Simulation summary

r²SCAN predicts that ordered Ga<sub>0.5</sub>Al<sub>0.5</sub>As<sub>0.5</sub>P<sub>0.5</sub> (space group I2<sub>1</sub>2<sub>1</sub>2<sub>1</sub>, No. 24) has a mean distance from P to its 4 nearest neighbours of 2.374 Å.

GGA-PBE gives Ga<sub>5</sub>P<sub>3</sub>NAs (space group Cm, No. 8) a mean distance from P to its 4 nearest neighbours of 2.371 Å and a mean distance from N to its 4 nearest neighbours of 2.081 Å.

GGA-PBEsol predicts that Al<sub>2</sub>Ga<sub>2</sub>PNSb<sub>2</sub> (space group P2, No. 3) has a mean distance from P to its 4 nearest neighbours of 2.415 Å and a mean distance from N to its 4 nearest neighbours of 2.020 Å.

GGA-PBEsol gives platinum bismuth phosphide (Pt<sub>2</sub>Bi<sub>3</sub>P) (space group P2<sub>1</sub>, No. 4) a mean distance from P to its 4 nearest neighbours of 2.517 Å and a mean distance from Bi to its 4 nearest neighbours of 2.813 Å.

GGA-PBEsol predicts that In<sub>6</sub>SbAs<sub>4</sub>P (space group Cm, No. 8) has a mean distance from P to its 4 nearest neighbours of 2.570 Å and a mean distance from Sb to its 4 nearest neighbours of 2.791 Å.

GGA-PBE predicts that AlGa<sub>3</sub>In<sub>2</sub>AsP<sub>5</sub> (space group P1, No. 1) has a mean distance from P to its 4 nearest neighbours of 2.457 Å.

r²SCAN gives ZnGeAsP (space group I2<sub>1</sub>2<sub>1</sub>2<sub>1</sub>, No. 24) a mean distance from P to its 4 nearest neighbours of 2.362 Å.

GGA-PBEsol gives Al<sub>6</sub>Ga<sub>4</sub>In<sub>2</sub>As<sub>3</sub>P<sub>9</sub> (space group P1, No. 1) a mean distance from P to its 4 nearest neighbours of 2.404 Å.

r²SCAN gives gallium aluminum phosphide (Ga<sub>2</sub>AlP<sub>3</sub>) (space group Cc, No. 9) a mean distance from P to its 4 nearest neighbours of 2.364 Å.

GGA-PBEsol gives ordered In<sub>0.25</sub>Ga<sub>0.5</sub>Al<sub>0.25</sub>P (space group Pm, No. 6) a mean distance from P to its 4 nearest neighbours of 2.407 Å.

GGA-PBE predicts that Al<sub>3</sub>SbP<sub>2</sub> (space group Cc, No. 9) has a mean distance from P to its 4 nearest neighbours of 2.407 Å and a mean distance from Sb to its 4 nearest neighbours of 2.652 Å.

GGA-PBE predicts that Al<sub>12</sub>SbP<sub>3</sub>As<sub>8</sub> (space group Cm, No. 8) has a mean distance from P to its 4 nearest neighbours of 2.407 Å and a mean distance from Sb to its 4 nearest neighbours of 2.629 Å.

r²SCAN predicts that Ga<sub>4</sub>In<sub>2</sub>As<sub>3</sub>P<sub>3</sub> (space group Cm, No. 8) has a mean distance from P to its 4 nearest neighbours of 2.430 Å and a mean distance from As to its 4 nearest neighbours of 2.518 Å.

r²SCAN predicts that Ga<sub>3</sub>AsP<sub>2</sub>O<sub>12</sub> (space group C2, No. 5) has a mean distance from P to its 4 nearest neighbours of 1.535 Å.

GGA-PBEsol gives thortveitite-type Mn2P2O7 (space group C2/m) (remark: not the ground state) a mean distance from P to its 4 nearest neighbours of 1.547 Å.

GGA-PBEsol gives Zn2PBr (space group P2) a mean distance from P to its 4 nearest neighbours of 2.325 Å.

GGA-PBE gives Al<sub>5</sub>GaAs<sub>3</sub>P<sub>3</sub> (space group Pmm2, No. 25) a mean distance from P to its 4 nearest neighbours of 2.404 Å.

GGA-PBEsol gives B<sub>6</sub>N<sub>3</sub>AsP<sub>2</sub> (space group Cm, No. 8) a mean distance from P to its 4 nearest neighbours of 1.898 Å and a mean distance from As to its 4 nearest neighbours of 2.008 Å.

GGA-PBEsol predicts that aluminum indium phosphide (Al<sub>5</sub>InP<sub>6</sub>) (space group Cm, No. 8) has a mean distance from P to its 4 nearest neighbours of 2.398 Å.